## Pt3Ru5 (space group P-6m2), +2.4% biaxial strain in (0001), no Poisson relaxation
r²SCAN results
average nearest-neighbor distance: 2.682 angstrom
shortest Pt–neighbor distance in the first coordination shell: 2.763 angstrom
longest center-to-vertex distance in the Pt coordination polyhedron: 2.906 angstrom